perfect crystal of C11b MoSi2, smallest cell, too small to slip, elongated along the normal to (101) at 0 K without lateral cell relaxation or shear, tensile stress counted positive; PBEsol; normal stress at 0% elongation: 0.4 GPa; normal stress at 3% elongation: 12.4 GPa; normal stress at 6% elongation: 22.1 GPa; normal stress at 9% elongation: 29.7 GPa; normal stress at 12% elongation: 35.4 GPa; normal stress at 15% elongation: 39.2 GPa
slab of Pca2_1 Hf$_{0.5}$Zr$_{0.5}$O$_2$(111) in contact on both sides with the (111) surface of short-circuited rhodium electrodes, 6 cation planes thick, ordered alloy, fcc Rh strained to fit the film, abrupt single-domain model, polarization counted from cubic fluorite, with 1/2 O removed for each outermost cation at its top interface, at the bottom electrode; RPBE on r2SCAN+rVV10 geometries (remark: the same calculation in r2SCAN+rVV10 missed its lab check; includes any change in the interface's bonding); change in electron Schottky barrier height on polarization reversal (P away from minus toward the electrode): -0.13 eV
hydroxylated m-HfO$_2$(-111), OH_t = 2.3 nm⁻² and OH_br = 2.3 nm⁻² (t = terminal, br = bridging), reaction O-H* + Cu(hfac)(vtms) → O-Cu(vtms)* + Hhfac (first ligand exchange; vtms = vinyltrimethylsilane), 1.31 nm² slab cell; r2SCAN+rVV10 (remark: not checked against measurements); energy of the separated products relative to the separated reactants: 0.74 eV; energy of the separated products relative to the separated reactants, at the best site found: -0.14 eV; reaction energy from separated reactants to adsorbed products, before desorption: -0.18 eV; ΔE$_{des}$ of the gaseous product: 0.92 eV
adsorbate-free Mo(110), gain peak (mostly the umbrella of CH3 bonded to Si) in the infrared difference spectrum (after less before, reacting groups only, field normal to the surface, 20 cm-1 line width) of the step SiMe3(NMe2) → SiMe3* + NMe2*, lateral cell size 1.1 nm²; r2SCAN+rVV10 (remark: such values missed their lab check in r2SCAN+rVV10; the product may have lower forms); harmonic vibrational frequency: 1232 cm⁻¹
amorphous InGaZnO$_4$ (a-InGaZnO$_4$), In atom (bonded to 6 O; 3.98 Å from the defect) at an O vacancy holding one H (charge -1; as H on metal; the missing O was bonded to 1 In, 2 Ga and 1 Zn; nearest metals Zn at 1.9 Å, Ga at 1.9 Å, In at 2.5 Å, Ga at 2.9 Å and Ga at 3.1 Å); HSE06 on r2SCAN geometries (remark: such values missed their lab check, which had only other elements; a learned potential made the glass; it may ionize in a larger cell; metals trap two of the electrons, and in HSE06 such forms are almost never as stable as charge +1; includes a lasting rearrangement of the glass); QCC C_Q for In-115: 176 MHz
an O vacancy with added Cl near the interface of nitrided SiO2 on the polar faces of 4H-SiC, 0.9 Å into the amorphous SiO2 from interface 1, the Si face, (0001), of 4H-SiC against nitrided SiO2; r2SCAN (remark: one site in one model; one charge is only metastable; the same calculation in HSE06 missed its lab check); E$_t$ − E$_v$ (0/-1), 4H-SiC: 2.74 eV
unmodified ZrN (100) surface, ordered monolayer of the thiol C12H26S (R-SH → RS* + ½ H2, R = dodecyl), molecules packed at 4.77 per nm², 1 to a cell; rev-vdW-DF2 (remark: not checked against measurements); energy of reaction per attached molecule starting from the unfunctionalised substrate and the gas (negative if downhill): -2.78 eV; grafting energy per unit area from the vapour onto the ungrafted surface (negative = favourable): -13.3 eV/nm²; substrate work function before coating: 2.73 eV
IrO$_2$ in P4$_2$/mnm, solute Si atoms, chemical potentials bounded by the elemental phases or spontaneous vacancy formation, competing compounds not considered; optB86b-vdW on r2SCAN geometries (remark: not checked against measurements); activation energy for interstitial diffusion at equilibrium under Ir-rich conditions, referenced to the most stable site: 6.45 eV; activation energy for interstitial diffusion at equilibrium under O-rich conditions, referenced to the most stable site: 9.29 eV
gas-phase reaction In(Me-amd)3 + H2O → In(OH)(Me-amd)2 + HMe-amd, Me-amd: N,N'-dimethylacetamidinato; ωB97M-V//PBE0-D3(BJ) (remark: not checked against measurements); reaction Gibbs energy, Δ$_r$G, at T = 298 K and p = 1 bar: 18 kJ mol⁻¹; reaction Gibbs energy, Δ$_r$G, at T = 500 K and p = 1 bar: 5 kJ mol⁻¹; reaction Gibbs energy, Δ$_r$G, at T = 700 K and p = 1 bar: -9 kJ mol⁻¹
SiH$_2$Cl$_2$* → SiH$_2$Cl* + Cl* reaction on CO-precovered (6.2 CO/nm²) RuSi(110) of CsCl type with Ru/Si termination, simulation cell of 0.97 nm² in the surface plane; RPBE//rev-vdW-DF2 (remark: not checked against measurements; the surface itself rearranges); Δ$_r$E for separately adsorbed species: 0.03 eV
gas-phase dissociation Pt(CO)3(SMe2) → Pt(CO)3 + Me2S; B2GP-PLYP-D3(BJ)//ωB97X-D3(BJ) (remark: not checked against measurements); bond dissociation energy at 0 K: 0.64 eV
inward diffusion of O at the Si-terminated ZrSi2(021) surface, axes c < a < b, 1.6 O atoms/nm², from its most stable site on the surface to that up to 2.58 Å deep; BEEF-vdW + harmonic transition-state theory on rescaled rev-vdW-DF2 geometries and vibrations (remark: not checked against measurements; a lower route may have been missed); log₁₀[k(200 °C)/s⁻¹]: -17.0; log₁₀[k(300 °C)/s⁻¹]: -11.7; log₁₀[k(400 °C)/s⁻¹]: -8.1
zircon-type ZrSiO$_4$, nitrogen-nitrogen pair (NO–NO), charge -1, spin 1/2, about C1 symmetry, nucleus: Si with 3 O at 1.62 to 1.63 Å and 1 N at 1.71 Å, 1.71 Å from the atom with the most spin; HSE06 (remark: this charge is never the stable one; the isotropic part lacks core polarization); ²⁹Si Fermi contact term: 31.3 MHz; A$_{dip}$(²⁹Si) (A∥ = A$_{iso}$ + 2A_dip): 1.07 MHz
interstitial H hopping along the (113) twin boundary in C54-type TiSi$_2$, with a the shortest axis and c the longest; PBEsol (remark: not checked against measurements); migration energy barrier in the [1-10] direction: 0.90 eV; E$_m$ in the plane, perpendicular to [1-10]: 0.90 eV; lowest activation energy for migration along the boundary minus that in the bulk: 0.46 eV; migration barrier in the easiest direction minus the bulk's, plus the segregation energy: -0.14 eV
bixbyite Y$_2$O$_3$, vacancy-nitrogen pair (VO–NO), charge +2, spin 1/2, about C1 symmetry, nucleus: O with 4 Y at 2.22 to 2.42 Å, 4.16 Å from the atom with the most spin; HSE06; ¹⁷O A-tensor eigenvalue of smallest magnitude: -1.27 MHz; ¹⁷O A-tensor eigenvalue of intermediate magnitude: -1.34 MHz; ¹⁷O A-tensor eigenvalue of largest magnitude: -8.21 MHz; A$_{iso}$^core(¹⁷O): 1.90 MHz
amorphous In-Ga-Zn oxide (In:Ga:Zn = 2:1:2), O atom (bonded to 1 In and 3 Zn; 3.55 Å from the defect) at an O vacancy with one H 2.2 Å away (charge -1; as H on metal; the missing O was bonded to 3 In and 1 Ga; the metals nearest to the vacant site are Ga at 1.6 Å, In at 2.2 Å, In at 2.5 Å, In at 2.5 Å and Ga at 3.4 Å); r2SCAN (remark: not checked against measurements; a learned potential made the glass; it may ionize in a larger cell; metals trap two of the electrons, and in HSE06 such forms are almost never as stable as charge +1; without the cell's charged background, about 0.2 eV higher per unit of positive charge; with the core hole its sign may differ); initial-state contribution to the O 1s binding energy shift from the average over O atoms in the defect-free film: -0.46 eV; initial-state O 1s core-level binding energy shift relative to the same atom in the defect-free structure: -0.36 eV
the aqueous cleavage of the Ga-Sb bond of GaCl2(H2O)-SbH2 (a cluster model of GaSb) by OH⁻, 3 further explicit waters, etchant at 1 mol/L, hydrolysis; r2SCAN-D4/SMD//B3LYP-D4 (remark: this method missed its lab check; the metal has fewer neighbors than in many solids, so may react far more easily than its film; the metal may hold too few waters; ωB97M-V's barriers on metals are below measured ones); Gibbs free energy of activation ΔG‡ at 25 °C for the greatest climb from the reactants or any previously reached minimum: 94.2 kJ mol⁻¹; log10(k$_{Eyring}$/s⁻¹) per bond at 25 °C with 1 mol/L etchant: -3.7
(0001) surface of β-Si$_3$N$_4$ covered with NH$_2$ (6.0 nm⁻²) and NH (6.0 nm⁻²), reaction N-H* + B(OMe)3 → N-B(OMe)2* + MeOH (first ligand exchange), periodic cell with a 1.50 nm² cross section; HSE06-D3(BJ)//r2SCAN+rVV10 (remark: not checked against measurements); energy change on reactant adsorption (adsorbed minus separated): -0.57 eV; reaction energy with reactants and products at infinite separation: -0.06 eV; reaction energy from isolated reactants to adsorbed products (before desorption): -0.27 eV; energy required to desorb the gaseous product: 0.22 eV
SnF4(001), reaction Sn(dmae)2* + 2 F* → Sn vacancy + SnF2(dmae)2(g) (dmae = 2-dimethylaminoethoxide) at a top Sn atom (originally bonded to 6 F), 1.65 nm² cell; RPBE//r2SCAN+rVV10 (remark: not checked against measurements); etch product desorption energy: 0.92 eV
the reaction Cu(hfac)(cod)* → Cu(CF3C(O)CC(CF3)O)(cod)* + H* on Al-terminated θ-CuAl2(001) precovered with 3.8 C2H5 per nm², 1.83 nm² cell, cod: 1,5-cyclooctadiene, hfac: hexafluoroacetylacetonate; harmonic transition-state theory on rev-vdW-DF2 (remark: this method missed its lab check on clean surfaces' barriers; the surface itself rearranges; the layer rearranges into a higher form than its reference, and a lower one may exist; may be too fast, as any rise to the separated fragments isn't counted); log10 γ (reaction probability per gas-phase collision with the surface, no blocking by the layer, 300 °C): -6.3
subsurface interstitial P under the Al-terminated Al3Ti(110) surface, 1.4 P atoms/nm², most stable site up to 2.15 Å deep; rev-vdW-DF2 (remark: this method missed its lab check on pure metals; a host atom moved far off its site; metastable, as a structure with a displaced host atom lies over 1 eV lower); absorption energy of P relative to PH$_3$(g) − 3/2 H$_2$(g) (negative = exothermic): 0.65 eV; energy relative to adsorbed P: 1.70 eV
AlH2(CH3) adsorbed on Al-terminated D023-ZrAl3(110); rev-vdW-DF2 (remark: this method missed its lab check); adsorption energy, with more negative values meaning stronger binding: -2.21 eV; E$_{form}$ (ref. Al(s), CH$_4$(g), H$_2$(g)): -0.63 eV
α-Al2O3 in R-3c, Tc on Al's site, in its lowest form at each charge; HSE06 (remark: the supercell may bias an open shell's anisotropy; not checked against measurements); CTL (0/-1) referenced to the valence band edge, cell volume changed hydrostatically by -1.5%: 5.516 eV; CTL (0/-1) referenced to the valence band edge, cell volume changed hydrostatically by +1.5%: 5.428 eV; ε(0/-1) − E$_{VBM}$ at -2% biaxial (001) strain: 5.474 eV; ε(0/-1) − E$_{VBM}$ at +2% biaxial (001) strain: 5.227 eV; ε(0/-1) − E$_{VBM}$ for the lowest-energy orientation under [100] uniaxial stress at -1% strain: 5.483 eV; ε(0/-1) − E$_{VBM}$ for the lowest-energy orientation under [100] uniaxial stress at +1% strain: 5.436 eV
α-cristobalite SiO$_2$(101) with a single-silanol density of 4.9 nm⁻², band of the Ru-O stretch of OH bonded to Ru (mixed with the Ru-O stretch of O bonded to Ru and Si; one mode per cell) at the reacting site after the step O-Ru(C5H5)* + H2O + H2O → O-Ru(OH)* + CpH + H2O (earlier: RuCp2 binds at O-H and loses Cp as CpH), lateral cell size 1.6 nm²; r2SCAN+rVV10 (remark: the product may have lower forms; less sure, as it couples to atoms that were held); relative weight of the specified vibration in the band: 55 %
a shorted capacitor of polar (Pca21) Hf0.5Zr0.5O2 (111) between Ru(0001) electrodes, 6 cation planes thick, ordered alloy, hcp Ru strained to fit the film, abrupt single-domain model, polarization counted from cubic fluorite, with Zr in place of all the outermost cations at its top interface, at the bottom electrode; PBEsol with a finer k-mesh on r2SCAN+rVV10 geometries (remark: the same calculation in r2SCAN+rVV10 missed its lab check; includes any change in the interface's bonding); change in electron Schottky barrier height on polarization reversal (P away from minus toward the electrode): -0.17 eV
a-GaZnO (Ga:Zn = 5:1), Ga atom (bonded to 5 O; 3.22 Å from the defect) at interstitial H (charge -1; as a hydroxyl; nearest metals Zn at 2.3 Å, Ga at 2.3 Å, Ga at 2.4 Å, Ga at 2.7 Å and Ga at 3.0 Å); HSE06 on r2SCAN geometries (remark: such values missed their lab check; a learned potential made the glass; metals trap two of the electrons; includes a lasting rearrangement of the glass); C_Q(⁷¹Ga): -15.2 MHz
a single Os adatom on bare RuAl(110); RPBE (remark: the same calculation in r2SCAN+rVV10 missed its lab check on metal adatoms); E$_b$ of the adatom relative to the free atom (negative = bound): -5.428 eV
an S vacancy with added Cl near the interface of amorphous SiO2 on monolayer MoS2, 1.5 Å into the monolayer MoS2 from interface 1; HSE06+D3(BJ) (remark: one site in one model); integrated spin density in charge state 0: 1 μB; shortest bond length of the Cl atom, to Mo, charge state 0: 2.470 Å; IAO charge of the Cl atom, charge state 0: -0.19 e; maximum Hirshfeld spin moment on a single atom (Mo), charge state 0: 0.71 μB
gaseous SnHMe2, name: hydridodimethyltin; binary-encounter-Bethe (BEB) theory on G0W0 levels//ωB97X-D3(BJ) (remark: this method missed its lab check); peak total electron-impact ionisation cross-section: 11.6 Å²
4H-SiC in P6$_3$mc, titanium-beryllium pair (TiSi–BeSi), 4H polytype, charge 0, spin 1, on the hexagonal site of Si and the quasi-cubic site of Si, about Cs symmetry, nucleus: Ti with 4 C at 1.99 to 2.06 Å, part of the defect, 4.33 Å from the atom with the most spin; HSE06 (remark: transition-metal guests' couplings missed their lab check; the orbital term is left out, and may be large); dipolar hyperfine constant T for ⁴⁷Ti (A∥ = a$_{iso}$ + 2T): -1.95 MHz
gaseous CuC10H21N2 in the saturated vapor over solid Cu2(C10H21N2)2 (C10H21N2 has SMILES CCC(C)N=C(C)[N-]C(C)CC), molecular solid with C2/c symmetry, 2-formula-unit primitive cell, idealized ordered version of a disordered crystal; r2SCAN-D4//rev-vdW-DF2 (remark: the same calculation in rev-vdW-DF2 missed its lab check on differences between like compounds; melting and decomposition are ignored; this method overstates metal-organics' vapor pressures, on average over tenfold; the crystal's structure is less sure, from a coarse mesh; a very soft mode may overstate the entropy and pressure); mole fraction at the temperature giving a vapor pressure of 1 Torr: 9.5e-23
the reaction cyclo[C(CH3)N(CH3)SiN(CH3)]* → SiN(C(CH3)(NCH3))(CH3)* on Ni/Si-terminated NiSi(010) (axes b < a < c); harmonic transition-state theory on rev-vdW-DF2 (remark: this method missed its lab check on barriers); log10(k$_1$/s⁻¹), forward step, T = 200 °C: 10.9; log10(k$_1$/s⁻¹), forward step, T = 300 °C: 11.3; log10(k$_1$/s⁻¹), forward step, T = 400 °C: 11.5; lg(k$_{rev}$/s⁻¹) at 300 °C: 7.0